Calculated properties

r²SCAN predicts that LaPtZn2Al (space group Imm2) has an elastic tensor component C$_{11}$ of 121 GPa, an elastic tensor component C$_{12}$ of 65.8 GPa, an elastic tensor component C$_{13}$ of 92.1 GPa, an elastic tensor component C$_{22}$ of 130 GPa, an elastic tensor component C$_{23}$ of 76.0 GPa and an elastic tensor component C$_{33}$ of 125 GPa.